Computed values

formula  space group  case  method  remark  association energy (energy cost of separating the pair) for Zr_Hf^× + Vac_Hf′′′′ -> (Zr_Hf–Vac_Hf)′′′′ [eV]
HfO2  Pca21, no. 29  zirconium-on-hafnium substitution next to a hafnium vacancy defect (ZrHf–VHf)  HSE06  Zr_Hf–v_Hf(-4) may not be converged; Zr_Hf–v_Hf can rearrange into a lower defect; v_Hf(-4) may not be converged; v_Hf can rearrange into a lower defect  0.06